Computed values

LaBi2 (Cmce), Y substituting for La, 1 in 8 by DFT (PBEsol) → lattice parameter a 6.550 Å, lattice parameter b 6.418 Å, cell parameter along the c axis 18.01 Å, mean distance between the dopant and its 9 nearest neighbours 3.353 Å, relative change in volume per atom -0.971 %